DFT results

[r2SCAN+rVV10] lone copper adatom at a B step on Cu(111) whose edge has bismuth in every second site (remark: this method missed its lab check on barriers; the adatom is metastable, as it's lower once it enters or rearranges the surface; it may sink or react before it hops; the added element's arrangement is assumed): barrier for descending the step by a hop, from its upper edge = 0.988 eV, Ehrlich-Schwoebel barrier by a hop (descent saddle less terrace saddle) = 0.916 eV